First-principles data

LaPt₂In₇ [I4/mmm], (103) face, outermost layer La, subsurface In and, on the other side, outermost layer In, subsurface In, In and Pt by r²SCAN → averaged surface energy E_surf 0.94 J/m2, mean tensile surface stress τ (in-plane average) 1.1 N/m
Mo₃B₂ [P4/mbm], (201) face, outermost layer B, subsurface Mo by r²SCAN → γ_surf 2.82 J/m2
monoclinic hafnia, point defect N_O by HSE → spin magnetic moment in the +4 charge state 1 μ_B, spin magnetic moment in the +2 charge state 1 μ_B, spin magnetic moment in the -1 charge state 0 μ_B
Eu(NH₃)₂(BH₄)₂ [Pbcn] by r2SCAN+rVV10 → monolayer thickness between outermost atomic centers 5.96 Å, centre-to-centre layer separation in the crystal 6.18 Å, distance of closest approach between atoms of different layers 2.22 Å